Calculated properties

- AlIrZr2 (P21/m), 193Ir nuclear gamma resonance (NGR) spectrum: DFT-r2SCAN Ir Mössbauer shift δ (w.r.t. Ir metal) 1.83 mm/s
- RbNaNi2Cl8 (R-3): r2SCAN+U+rVV10 shifted to the HSE06 gap long-wavelength refractive index 1.90, electronic part of the relative permittivity (ε_el) 3.61, RI at 589 nm 2.10, Δn(λ → ∞) 0.012, Δn(589 nm) 0.017, lowest photon energy with direct absorption coefficient α_dir ≥ 1 μm⁻¹ 2.64 eV
- Ba2CoSe2O6Cl2 (Pnnm): r2SCAN+U maximum sphere-projected spin moment 2.61 μB, E(best non-AM order) − E(best AM order) -2.8 meV per magnetic atom
- Fe2Te4O11 (P21/c): r2SCAN+U Bader volume averaged over Fe sites 8.2 Å3, Bader volume averaged over Te sites 18.2 Å3, Bader volume averaged over O sites 14.3 Å3
- BaCuPO4Cl (P212121): DFT-r2SCAN a-axis electron effective mass 6.6 m₀
- CaPtSi (P21/c): DFT-r2SCAN absorption cross section per particle volume (C_abs/V) for a small sphere immersed in water, 400 to 700 nm 19 μm²/μm³, absorption cross section per particle volume (C_abs/V) for a small sphere immersed in water, 700 to 1350 nm 4.3 μm²/μm³
- Zr5ZnAl4 (P4/mmm): DFT-r2SCAN CIELAB lightness 75, CIE a* 3, b* -1, CIE 1976 a,b chroma 3
- Sr2TiVO6 (C2/m): r2SCAN+U valence-band hole effective mass at an angle of 3° to a 1.8 m₀, m_h* along b 6.0 m₀, m_h* (3° from c*) 17 m₀
- Ca2PtAu (Fm-3m): DFT-r2SCAN Ca 3d partial density of states at the Fermi level per eV per Ca atom 0.55, Pt 5d partial density of states at the Fermi level per eV per Pt atom 0.12, Au 5d partial density of states at the Fermi level per eV per Au atom 0.033
- C18H17FN2O (P-1): r2SCAN+rVV10 density-of-states mass of conduction electrons 6.6 m₀, conduction band effective density of states N_c at 300 K 4.3e+20 cm^-3, energy difference between the first and second conduction bands 0.07 eV, hole effective mass m_p* 16 m₀, effective hole mass for density of states calculations 8.6 m₀, N_v at 300 K 6.3e+20 cm^-3
- Ga4Pd2Mg3 (C2/m): DFT-r2SCAN Bader volume averaged over Mg sites 6.0 Å3, Bader volume averaged over Pd sites 25.2 Å3, Bader volume averaged over Ga sites 20.7 Å3
- Al4PtIrY2 (Amm2): DFT-r2SCAN CIELAB lightness 78, CIE a* 1, b* 6, CIE 1976 a,b chroma 6
- Bi2La4O9 (P1): DFT-r2SCAN energy spacing of the two uppermost valence bands 0.22 eV
- Sn4PdRhCa2 (Amm2): DFT-r2SCAN bulk modulus B 69 GPa
- SnRb2Cl4F2 (C2/m): r2SCAN+rVV10 electron occupation of the 3p subshell per chlorine atom 5.5, occupied Cl 3p band centre relative to the VBM -1.17 eV, electron occupation of the 2p subshell per fluorine atom 5.6, occupied F 2p band centre relative to the VBM -2.57 eV
- palladium(II) fluorosulfate (P-3): r2SCAN+rVV10 average volume per atom 13.5 Å³/atom
- Rh2Ca3Ge4 (C2/m): DFT-r2SCAN mean imaginary part of the interband dielectric function from 800 to 2500 nm 26
- La2Fe2Si2C (C2/m): DFT-r2SCAN electron occupation of the 5d subshell per lanthanum atom 2.2, electron occupation of the 4f subshell per lanthanum atom 0.2, occupied La 4f band centre relative to E_F -1.99 eV, electron occupation of the 3d subshell per iron atom 6.8, occupied Fe 3d band centre relative to E_F -2.46 eV, electron occupation of the 3p subshell per silicon atom 3.0
- Al2Au8Mg (C2/m): DFT-r2SCAN (remark: metallic, and in good metals electrons carry most of the heat) K/G 4.89, longitudinal elastic wave velocity (v_l) 3.32 km/s, transverse acoustic velocity 1.33 km/s, average elastic wave velocity v_m 1.51 km/s, Debye temperature (Θ_D) 175 K, κ_L,min 0.51 W/m-K
- Cu2HfTe3 (P21/m): r2SCAN+rVV10 electron occupation of the 3d subshell per copper atom 9.7, occupied Cu 3d band centre relative to the VBM -3.47 eV, electron occupation of the 5d subshell per hafnium atom 3.0, electron occupation of the 5s subshell per tellurium atom 1.8, occupied Te 5s band centre relative to the VBM -11.79 eV, electron occupation of the 5p subshell per tellurium atom 4.4
- Rb5OBrCl2 (Immm): r2SCAN+rVV10 shifted to the HSE06 gap computed absorption edge offset above E_g 0.90 eV, lowest photon energy with direct absorption coefficient α_dir ≥ 10 μm⁻¹ 5.97 eV, direct absorption coefficient at 589 nm 0.17 per μm, theoretical maximum power conversion efficiency of a 0.5 μm thick solar cell from direct absorption 6.4 %
- AgRh2Hf2 (P4/mbm): DFT-r2SCAN main component V_zz of the EFG tensor at Hf 15.9 ×10²¹ V/m², hafnium electric field gradient (EFG) asymmetry parameter 0.43, absolute value of eQV_zz/h at the hafnium nucleus 1298 MHz, highest Hf NQR frequency 273 MHz, main component V_zz of the EFG tensor at Rh 5.25 ×10²¹ V/m², rhodium electric field gradient (EFG) asymmetry parameter 0.31
- Mo4K5O14F (C2/c): DFT-r2SCAN electron occupation of the 3p subshell per potassium atom 6.0, occupied K 3p band centre relative to the VBM -10.68 eV, electron occupation of the 4d subshell per molybdenum atom 3.4, occupied Mo 4d band centre relative to the VBM -3.31 eV, electron occupation of the 2p subshell per oxygen atom 4.8, occupied O 2p band centre relative to the VBM -1.60 eV
- HgLiSCl (R3m): r2SCAN+rVV10 shifted to the HSE06 gap computed absorption edge offset above E_g 0.00 eV, lowest photon energy with direct absorption coefficient α_dir ≥ 10 μm⁻¹ 1.93 eV, direct absorption coefficient at 589 nm 15 per μm, theoretical maximum power conversion efficiency of a 0.5 μm thick solar cell from direct absorption 32.2 %